DFT-HSE06 predicts that AuSb [P21/m] has a computed electronic band gap of 0.00 eV.
HISS predicts that the (100) surface of Pb3Sn2SeTe4 [I4/mmm] (6.7 Å film) has a computed electronic band gap of 0.00 eV.
SOGGA gives Cu$_{5}$Pd$_{4}$ [I4/mmm] a computed electronic band gap of 0.00 eV.
DFT-HSE06 gives CuCsF$_{3}$ [P4/mbm] a computed electronic band gap of 3.72 eV.
DFT-HSE06 predicts that Co4LiZnGe2 [P4/mmm] has a computed electronic band gap of 0.00 eV.
DFT-HSE06 gives PtRh$_{4}$Ta$_{5}$ (101) [P4/mmm] (t$_{film}$ = 8.4 Å) a computed electronic band gap of 0.00 eV.
DFT-HSE06 predicts that Na2ScSbS4 [P2/m] has a computed electronic band gap of 2.18 eV.
rev-vdW-DF2 predicts that Bi$_{4}$Se$_{3}$ [C2/m] has a computed electronic band gap of 0.00 eV.
DFT-PBEsol predicts that NiCoLaAs$_{2}$ (100) [I$\bar{4}$m2] (t$_{film}$ = 4.1 Å) has a computed electronic band gap of 0.00 eV.
DFT-HSE06 predicts that the (11-20) surface of La2FeSnO6 [R-3] (8.7 Å film) (remark: not the ground state; doubtful: the cell's symmetry or starting geometry may have kept it from a lower structure) has a computed electronic band gap of 0.00 eV.
DFT-HSE06 gives Ga$_{3}$NiY$_{3}$Si$_{2}$ (10$\bar{1}$0) [P$\bar{6}$2m] (t$_{film}$ = 11.8 Å) a computed electronic band gap of 0.00 eV.
HISS gives a (101)-oriented film of InAg$_{2}$Sr$_{2}$ (slab thickness of about 9 Å, surface indexed in the ordered cell) a computed electronic band gap of 0.00 eV.